DFT results

We ran r2SCAN meta-GGA on an O atom (bonded to 3 In and 1 Ga at 1.86 to 2.36 Å) in low-density a-InGaZnO4 (ρ = 5.24 g/cm³) (quenched sample no. 5, free of defects) (remark: such values missed their lab check; a learned potential made the glass) and found that its quadrupole coupling C_Q of ¹⁷O is 2.29 MHz and its field-gradient asymmetry η is 0.76.